When SnPbSSe (space group #25) (applied [010]–[100] shear of +3%) is calculated with GGA-PBEsol, the lowest optical phonon at the zone centre (negative if imaginary) is 32.31 cm⁻¹.